First-principles data

Compound, Case, Theory, Remark, Oxygen-17 quadrupolar coupling C_Q [MHz], Electric-field-gradient (EFG) asymmetry η
a-InGaZnO4 obtained at a quenching rate of 270 K ps⁻¹, "O atom (bonded to 2 In and 2 Zn; 3.44 Å from the defect) at an O vacancy (charge 0; the missing O was bonded to 1 In, 1 Ga and 2 Zn; nearest metals Zn at 1.7 Å, Zn at 1.7 Å, Ga at 1.7 Å, In at 2.4 Å and In at 3.4 Å)", DFT (r2SCAN), such values missed their lab check; a learned potential made the glass; includes a lasting rearrangement of the glass, 2.29, 0.06